Simulation summary

We ran HSE06 on a defect pair of a Ga-on-Hf substitution and a N-on-O substitution in ordered Hf0.5Zr0.5O2 in Pc (polar orthorhombic phase, Hf and Zr in alternate (001) planes, charge +1, spin 1/2, on the O site with 2 Hf and 1 Zr at a mean 2.11 Å, about C1 symmetry, nucleus: N with 1 O at 1.38 Å, 1 Ga at 1.92 Å and 1 Zr at 2.40 Å, part of the defect and with the most spin) and found that its isotropic part of the nitrogen-14 hyperfine tensor is 36.1 MHz, its nitrogen-14 anisotropic hyperfine parameter (A∥ − a)/2 is 41.4 MHz, its ¹⁴N quadrupole coupling constant e²qQ/h is -5.35 MHz, its η_EFG is 0.70, its site spin magnetisation (Voronoi-cell integration) is 0.795 electrons and its s-orbital spin population in the atom's PAW sphere is 0.023 electrons. We ran rev-vdW-DF2 on the reaction Ru(PhEt)(chd)* → Ru(cyclo[CH2CHCHCHCHCH])(PhEt)* + H* on Ru(10-15) precovered with 5.9 CO per nm² (1.69 nm² cell, PhEt: ethylbenzene, chd: 1,3-cyclohexadiene) (remark: this method missed its lab check on clean surfaces' barriers) and found that its Ea,app (from the gas-phase reactant) is -4.11 eV and its change in transition-state energy from the clean surface, with both energies relative to the gas is 1.15 eV. We ran PBE0-D3(BJ)//ωB97X-D3(BJ) on the reaction of Rh(C5H7O2)(cod) with SiCl4 in the gas phase to give Rh(cod)Cl and SiCl3OC(CH3)(CHC(CH3)(O)) (acac: acetylacetonate, cod: 1,5-cyclooctadiene) (remark: not checked against measurements) and found that its enthalpy change of the reaction at 298 K is 66.4 kJ/mol. When the reactant complex of the gas-phase protolysis Cu(P(CH3)3)Cp + HCOOH → Cu(P(CH3)3)(HCOO) + CpH (singlet state) is calculated with ωB97M-V//ωB97X-D3(BJ) (remark: not checked against measurements), the ΔH(298 K) relative to separated reactants is -33.4 kJ/mol. When a defect pair of a Si-on-Ge substitution and a Ge vacancy in rutile germanium dioxide (charge -2, spin 1, about C1 symmetry, nucleus: O with 1 Si at 1.80 Å and 2 Ge at 1.90 to 1.96 Å, 6.33 Å from the atom with the most spin) is calculated with r²SCAN on HSE06 geometries (remark: in a test radical the isotropic part was over 25% off the all-electron value), the isotropic ¹⁷O hyperfine constant A_iso is -15.9 MHz and the anisotropic part b of the ¹⁷O hyperfine interaction (A∥ = a_iso + 2b) is -11.6 MHz. When the Cu(acac)2/purge/O2/purge/H2/purge recipe for thermal ALD of Cu on Cu(111) (doses: 10 Pa for 2 s then 100 Pa for 10 s then 100 Pa for 10 s, with 5 s purges, acac: acetylacetonate) is calculated with a mean-field microkinetic model on rev-vdW-DF2 (worse than guessing on published processes) (remark: this model missed its lab check; the precursor already loosens a ligand as it lands; the model has no sink for the precursor's carbon, so any that stays limits growth; saturation is unsure, as dense layers rebuild the surface; unlimited, CVD-like growth from an endless supply of gas, with solid C favoured), the net growth per cycle of copper at a deposition temperature of 400 °C is 490 atoms/nm². When an Co atom inserted into amorphous Zr2Al2O7 (-1 charge state, Fermi level at the middle of the gap, averaged over supercells using the most stable site in each) is calculated with HSE06 on r²SCAN geometries (remark: not checked against measurements; a learned potential made the glass), the solution energy relative to an isolated Co atom is 0.70 eV. When the substitution step from [NbO(C2H3O2)(OH)2(H2O)2] + C2H4O2 to [NbO(C2H3O2)(C2H4O2)(OH)2(H2O)] + H2O in water (ligand, in any protonation state: acetate) is calculated with ωB97M-V/SMD//B3LYP-D4 with no outer waters (remark: not checked against measurements, and ωB97M-V/SMD's mean absolute error on binding constants is 9.3 log units), the log_10 K (25 °C) is -1.3 and the standard-state reaction Gibbs free energy (25 °C) is 7.2 kJ/mol. When AlN (space group P63mc) doped with 1.3×10²¹ cm⁻³ Ge (2.78% of the Al sublattice) (neutral dopants in a periodic supercell, undoped r2SCAN lattice parameters, without SOC) is calculated with TASK on r²SCAN geometries (remark: not checked against measurements), the theoretical mean energy of the majority-spin Ge s level in the gap above the valence band edge is 4.20 eV, the theoretical bottom of the majority-spin Ge s level in the gap above the valence band edge is 4.05 eV, the theoretical top of the spin-majority Ge s states within the gap relative to the valence band maximum is 4.28 eV, the fractional occupation of the majority-spin Ge s level within the gap is 100 % and the fraction of the majority-spin Ge s in-gap state localized on Ge is 36 %. When Fe on Zn's site in ZnInGaO4 in R3m (ordered model, charge +2, 4 unpaired electrons, no free-carrier scattering, 1e20 defects/cm³, 300 K, relaxation-time approximation) is calculated with PBEsol (partly with r²SCAN force constants) + T-matrix and Boltzmann transport (remark: the same calculation in r2SCAN missed its lab check on dopants that give free carriers; the defect's scattering is probably a little low; leaves out scattering by the defect's spin or reorientation; the real, disordered material conducts heat much less well), the phonon mean free path at 50% cumulative thermal conductivity is 210 nm. When Mg_6 on 2D hexagonal BN (monolayer) (no reaction with the surface) is calculated with PBEsol (remark: the same calculation in r2SCAN+rVV10 missed its lab check; a larger cell may hold a lower, longer shape), the heaped or upright minus flat-lying energy difference is -0.55 eV. When a Tc-on-Al substitution in alpha-alumina (charge 0, spin 1, about C1 symmetry, nucleus: Al with 6 O at 1.85 to 1.98 Å, 3.51 Å from the atom with the most spin) is calculated with HSE06 (remark: the isotropic part lacks core polarization), the ²⁷Al principal hyperfine constant Aii (smallest in magnitude) is 4.75 MHz, the intermediate-magnitude principal value of the ²⁷Al hyperfine tensor is 4.86 MHz and the largest-magnitude principal value of the ²⁷Al hyperfine tensor is 7.07 MHz. When an isolated Au adatom on Al(111) under 3% biaxial compressive strain is calculated with r²SCAN+rVV10 (remark: this method missed its lab check on metal adatoms), the energy change on adsorbing an isolated atom on the surface (negative if bound) is -3.473 eV. We ran r2SCAN on an O vacancy with added F near the SiO2/4H-SiC(11-20) interface (within non-crystalline SiO2, 0.6 Å from interface no. 1) (remark: one site in one model; shallow levels aren't counted) and found that its equilibrium charge state for EF = E_VBM of 4H-SiC is 1 e and its stable charge state for EF at the 4H-SiC conduction band minimum is -1 e. When the breaking of the Si-O bond in a cluster model of SiO2, Si(OSiH3)(OH)2-OSiH3, on reaction with HF2⁻ in the aqueous phase (with 4 extra explicit water molecules and 1 M etchant, via an associative route) is calculated with r²SCAN-D4/SMD//B3LYP-D4 (remark: this method missed its lab check), the overall free-energy barrier ΔG‡ (25 °C, largest climb from the reactants or any earlier minimum) is 31.7 kJ/mol and the decadic logarithm of the Eyring–Polanyi rate per bond in s⁻¹ at 25 °C with etchant at 1 mol dm⁻³ is 7.2. When a Ca-on-Mo substitution in MoN (molybdenum mononitride) in Pnma (Δμi ≤ 0 and vacancy E_f ≥ 0 as the only bounds on the rich limits, no limits from other compounds) is calculated with RPBE on r²SCAN geometries (remark: not checked against measurements; the perfect host can distort, which makes this less sure), the solution energy of Ca under Mo-rich conditions, relative to bulk Ca is 0.01 eV and the solution energy of Ca under N-rich conditions, relative to bulk Ca is -0.43 eV. We ran r²SCAN+rVV10//rev-vdW-DF2 on Cu(P(CH3)3) adsorbed on Al/Cu-terminated θ-CuAl2(101) (remark: the same calculation in rev-vdW-DF2 missed its lab check) and found that its formation energy relative to Cu(s), CH4(g), PH3(g) and H2(g) is -0.26 eV. We ran DD-RSH-CAM on a Pt-on-Ga substitution in ordered Ga0.25Al0.75P in P-43m (chemically ordered alloy) and found that its zero-phonon line for hole capture in charge state -1 is 1.38 eV, its lattice reorganization energy λ (h⁺ capture, initial q = -1) is 0.28 eV, its avg. phonon energy (h⁺ capture at q = -1) is 35 meV, its lower limit of the Huang-Rhys parameter for hole capture at q = -1 is 7.9, its classical nonradiative hole-trapping barrier (defect charge -1 before capture) is 1.11 eV and its emission maximum assuming radiative hole capture by a center of charge -1 is 1.11 eV. When a Ga atom (bonded to 4 O; 2.60 Å from the defect) at an O vacancy holding two H (charge 0; as two H on metals; the missing O was bonded to 2 Ga and 1 Zn; nearest metals Zn at 1.7 Å, Ga at 1.9 Å, Ga at 2.1 Å, Ga at 3.1 Å and Zn at 3.3 Å) in In-Ga-Zn oxide (amorphous, 1:2:1 metal atomic ratio) is calculated with HSE06 on r²SCAN geometries (remark: such values missed their lab check; a learned potential made the glass), the ⁷¹Ga quadrupolar coupling constant C_Q is -19.5 MHz. We ran HSE06 on r²SCAN geometries on a Ga atom (bonded to 4 O; to 5 O without the defect; 3.42 Å from the defect) at an O vacancy (charge +2; the missing O was bonded to 1 In and 2 Ga; nearest metals Ga at 2.4 Å, In at 2.5 Å, Ga at 3.4 Å, In at 3.4 Å and Ga at 3.4 Å) in In-Ga-Zn oxide (amorphous, 2:3:1 metal atomic ratio) (remark: such values missed their lab check; a learned potential made the glass; includes a lasting rearrangement of the glass; the sign means little, as η is near 1) and found that its ⁷¹Ga quadrupolar coupling constant C_Q is -12.0 MHz. When an ordered alloy with C substituting for 1 of 8 P atoms in InP (indium phosphide) in F-43m (neutral In8P7C supercell, space group F-43m, (111)[11-2] shear, all other stress components relaxed) is calculated with r2SCAN, the true stress in shear at 1.4% strain is 0.31 GPa, the true stress in shear at 3.5% strain is 0.77 GPa, the true stress in shear at 7% strain is 1.46 GPa, the true stress in shear at 10.5% strain is 2.09 GPa, the true stress in shear at 14% strain is 2.65 GPa and the true stress in shear at 17.5% strain is 3.12 GPa. When the transition structure for gas-phase ligand exchange, Si(OCH3)4 + SiH3N(CH3)2 → Si(N(CH3)2)(OCH3)3 + SiH3OCH3 (reaction step 1 of 2 on the singlet potential energy surface) is calculated with ωB97X-D3(BJ), the magnitude of ν_imag is 45 1/cm and the Hirshfeld fragment charge (first reactant) is -0.08 e. When Zr diffusing by the vacancy mechanism in Hf (hafnium) in P63/mmc (Hf-site substitutional–vacancy pair, vacancy also on the Hf site) is calculated with r2SCAN, the Zr magnetic moment in the lowest-energy configuration is 0 μ_B, the ground-state relaxation volume is -7.1 Å³ and the shortest Zr-Hf distance in the lowest-energy state is 3.12 Å. We ran rev-vdW-DF2 on CH3N(CH3)CHC(CH3)O on the (001) face of Al/Cu-terminated η2-CuAl in the b < c < a setting and found that its minimum bond length from adsorbed-species oxygen to surface aluminum is 1.84 Å, its minimum bond length from adsorbed-species carbon to surface aluminum is 2.45 Å, its minimum bond length from adsorbed-species nitrogen to surface aluminum is 2.16 Å, its r_max(C–C), adsorbate-internal bonds is 1.50 Å, its length of the C–O bond in the adsorbed state is 1.31 Å and its largest C-N bond length inside the adsorbate is 1.49 Å. We ran LAK on r²SCAN geometries on an In atom (with a share of the trapped electrons; neighbours O at 2.15, 2.17, 2.26 and 2.60 Å; nearest metal Zn at 2.61 Å; 3.01 Å from the defect) at interstitial H (charge -1; as a hydroxyl; nearest metals Zn at 2.4 Å, Zn at 2.5 Å, In at 2.7 Å, In at 3.0 Å and Zn at 3.1 Å) in In-Ga-Zn oxide (amorphous, 5:1:3 metal atomic ratio) (remark: such values missed their lab check, which had only other elements; a learned potential made the glass; it may ionize in a larger cell; metals trap two of the electrons, and in HSE06 such forms are almost never as stable as charge +1) and found that its ¹¹⁵In C_Q is -296 MHz and its quadrupolar asymmetry is 0.36. When an In atom (bonded to 5 O; 3.50 Å from the defect) at an O vacancy with one H 3.6 Å away (charge -1; as H on metal; the missing O was bonded to 2 In, 1 Ga and 1 Zn; the metals nearest to the vacant site are Zn at 1.8 Å, In at 1.8 Å, Zn at 2.5 Å, In at 2.7 Å and In at 3.5 Å) in amorphous In-Ga-Zn oxide (In:Ga:Zn = 4:1:1) is calculated with r2SCAN (remark: such values missed their lab check, which had only other elements; a learned potential made the glass; it may ionize in a larger cell; metals trap two of the electrons, and in HSE06 such forms are almost never as stable as charge +1), the ¹¹⁵In C_Q is -239 MHz and the quadrupolar asymmetry is 0.82. When a Cr-on-Ti substitution in rutile titanium dioxide in P42/mnm (charge +1, spin 1/2, about C1 symmetry, nucleus: O with 1 Cr at 1.84 Å and 2 Ti at 2.01 to 2.06 Å, 1.84 Å from the atom with the most spin) is calculated with DD-PBE0 on HSE06 geometries, the isotropic ¹⁷O hyperfine constant A_iso is 3.16 MHz, the anisotropic part b of the ¹⁷O hyperfine interaction (A∥ = a_iso + 2b) is -8.78 MHz, the ¹⁷O quadrupole coupling constant is -3.02 MHz and the site spin magnetisation (Voronoi-cell integration) is 0.001 electrons. We ran r²SCAN with semicore states on an O atom (bonded to 2 In and 1 Ga at 1.90 to 2.11 Å) in In-Ga-Zn oxide (amorphous, 3:1:1 metal atomic ratio) (pristine, quenched model 8) (remark: such values missed their lab check; a learned potential made the glass) and found that its electric quadrupole coupling constant C_Q of the O-17 nucleus is 4.98 MHz. We ran ωB97X-D3(BJ) on the reactant complex of the gas-phase protolysis TaHCp2Cl2 + HCl → TaCp2Cl3 + H2 (singlet) and found that its interatomic distance for the H-H bond made in the reaction is 2.28 Å and its MBO(H–H) for the bond made in the reaction is 0.00. We ran PBEsol on r²SCAN geometries on Ir migration by the interstitial mechanism in TiB2 in P6/mmm (remark: not checked against measurements) and found that its activation energy for migration within the (001) plane is 1.72 eV, its upper bound on the migration barrier for three-dimensional diffusion is 2.84 eV, its relative energy of the true interstitial configuration, referenced to the most stable configuration with the atom on a host site is 1.30 eV and its direct interstitial hopping barrier (no intermediate substitutional configuration) is 0.43 eV. When the band of the Hf-O stretch of OH bonded to two Hf (mixed with the bend of OH bonded to two Hf; one mode per cell) at the reacting site after the step (O)2HfCl2* + H2O → (O)2HfCl(OH)* + HCl (earlier: HfCl4 binds at O-H and loses Cl as HCl, then the grafted group loses Cl as HCl to another O-H) on hydroxylated (-111) surface of monoclinic HfO2 with 2.3 terminal OH/nm² and 2.3 bridging OH/nm² (cell area 1.3 nm²) is calculated with PBEsol (remark: not checked against measurements; the product may have lower forms), the absolute IR intensity A per cell (E-field perpendicular to the surface) is 13 km/mol. When a Fe-on-Sn substitution in rutile tin dioxide in P42/mnm (q = -1, spin state 2S = 5) is calculated with HSE06, the on-site spring constant k_min of iron in the most compliant direction is 10.8 eV/Å², the on-site force constant of Fe along the intermediate principal axis is 11.8 eV/Å² and the maximum principal value of the onsite force-constant tensor Φii of the iron atom is 18.0 eV/Å².